| formula | symmetry | system | theory | result |
|---|---|---|---|---|
| monoclinic Ga₂O₃ | - | Ca_Ga-Liᵢ, charge 0, on the Ga site with 6 O at 1.94 to 2.07 Å, atom: Li with 3 O at 1.74 to 1.80 Å and 3 Ga at 2.36 to 2.51 Å, part of the defect | r²SCAN | ground-state q_Bader(Li) 0.82 e |
| cubic RuSi | Pm-3m, No. 221 | Li_Ru defect | r²SCAN | Li Bader charge 0.83 e; Li site moment, m(Li) 0 μB; defect relaxation volume -1.0 Å3; shortest lithium-silicon distance 2.50 Å; shortest lithium-ruthenium distance 2.90 Å |